DFT results

Task: estimate the WC result for the (110) surface of Pb3SnSe3Te [P4mm] (6.3 Å film) (remark: doubtful: it includes the strain energy of another functional's geometry).
Answer: surface energy 0.23 J/m2

Task: estimate the DFT-LDA result for a slab cut parallel to the (110) plane of WRh8 (~11 Å slab cut parallel to {100} of the cubic parent structure, with Co occupying the outermost Rh sites).
Answer: net moment 0.45 μB/atom